DD-PBE0 on HSE06 geometries run on GaN, complex of gallium-site boron and nitrogen-site arsenic, charge +1, spin 1/2, about Cs symmetry, nucleus: Ga with 3 N at 1.92 to 1.93 Å and 1 As at 2.31 Å, 2.31 Å from the atom with the most spin, mean of 2 alike (remark: the isotropic part lacks core polarization) finished: ⁶⁹Ga isotropic hyperfine coupling = -33.1 MHz, ⁶⁹Ga anisotropic hyperfine parameter b (A∥ = a + 2b) = 4.60 MHz